First-principles data

r2SCAN predicts that CsCu₅S₃ (Pmma, No. 51) has a B/G of 2.50, a speed of sound (longitudinal) of 3.42 km s⁻¹, a transverse sound velocity of 1.75 km s⁻¹, an average sound velocity of 1.96 km s⁻¹, a θD of 220 K and a glass limit of κ_lat of 0.55 W m⁻¹ K⁻¹.
r²SCAN+rVV10 gives BaSrAuBi (F4̄3m, No. 216) a B/G of 2.05, a speed of sound (longitudinal) of 2.81 km s⁻¹, a transverse sound velocity of 1.53 km s⁻¹, an average sound velocity of 1.70 km s⁻¹, a θD of 158 K and a glass limit of κ_lat of 0.32 W m⁻¹ K⁻¹.
r2SCAN gives BeZnGe2As4 (I-4) a B/G of 1.45, a speed of sound (longitudinal) of 5.25 km s⁻¹, a transverse sound velocity of 3.15 km s⁻¹, an average sound velocity of 3.48 km s⁻¹, a θD of 375 K and a glass limit of κ_lat of 0.84 W m⁻¹ K⁻¹.
r²SCAN+rVV10 predicts that In7AlP8 (F-43m) has a B/G of 2.06, a speed of sound (longitudinal) of 5.16 km s⁻¹, a transverse sound velocity of 2.80 km s⁻¹, an average sound velocity of 3.13 km s⁻¹, a θD of 319 K and a glass limit of κ_lat of 0.70 W m⁻¹ K⁻¹.
r2SCAN predicts that ScRuPtAl (F-43m) (remark: metallic, and in good metals electrons carry most of the heat) has a B/G of 1.84, a speed of sound (longitudinal) of 5.65 km s⁻¹, a transverse sound velocity of 3.18 km s⁻¹, an average sound velocity of 3.53 km s⁻¹, a θD of 426 K and a glass limit of κ_lat of 1.1 W m⁻¹ K⁻¹.
r2SCAN gives GeTa₃S₆ (P6₃/mcm, No. 193) (remark: metallic, and in good metals electrons carry most of the heat) a B/G of 1.40, a speed of sound (longitudinal) of 4.61 km s⁻¹, a transverse sound velocity of 2.79 km s⁻¹, an average sound velocity of 3.08 km s⁻¹, a θD of 340 K and a glass limit of κ_lat of 0.78 W m⁻¹ K⁻¹.
r2SCAN predicts that benjaminite (Ag₃Bi₇S₁₂) has a B/G of 2.67, a speed of sound (longitudinal) of 3.12 km s⁻¹, a transverse sound velocity of 1.56 km s⁻¹, an average sound velocity of 1.75 km s⁻¹, a θD of 179 K and a glass limit of κ_lat of 0.41 W m⁻¹ K⁻¹.
r²SCAN+rVV10 gives LaAuSe (P4/nmm, No. 129) a B/G of 3.93, a speed of sound (longitudinal) of 3.36 km s⁻¹, a transverse sound velocity of 1.47 km s⁻¹, an average sound velocity of 1.66 km s⁻¹, a θD of 168 K and a glass limit of κ_lat of 0.41 W m⁻¹ K⁻¹.
r2SCAN predicts that La11Ru12C18 (I-43m) (remark: metallic, and in good metals electrons carry most of the heat) has a B/G of 2.34, a speed of sound (longitudinal) of 5.57 km s⁻¹, a transverse sound velocity of 2.91 km s⁻¹, an average sound velocity of 3.25 km s⁻¹, a θD of 383 K and a glass limit of κ_lat of 0.99 W m⁻¹ K⁻¹.
r2SCAN gives Y2Mn12P7 (P-6) (remark: metallic, and in good metals electrons carry most of the heat) a B/G of 1.14, a speed of sound (longitudinal) of 5.70 km s⁻¹, a transverse sound velocity of 3.62 km s⁻¹, an average sound velocity of 3.98 km s⁻¹, a θD of 490 K and a glass limit of κ_lat of 1.2 W m⁻¹ K⁻¹.
r2SCAN gives Y₈C₃NSe₃ (R3̄m, No. 166) (remark: metallic, and in good metals electrons carry most of the heat) a B/G of 1.45, a speed of sound (longitudinal) of 5.96 km s⁻¹, a transverse sound velocity of 3.57 km s⁻¹, an average sound velocity of 3.95 km s⁻¹, a θD of 428 K and a glass limit of κ_lat of 0.97 W m⁻¹ K⁻¹.
r2SCAN predicts that Ca₂ZnN (Cmcm, No. 63) (remark: metallic, and in good metals electrons carry most of the heat) has a B/G of 2.53, a speed of sound (longitudinal) of 4.69 km s⁻¹, a transverse sound velocity of 2.38 km s⁻¹, an average sound velocity of 2.67 km s⁻¹, a θD of 291 K and a glass limit of κ_lat of 0.71 W m⁻¹ K⁻¹.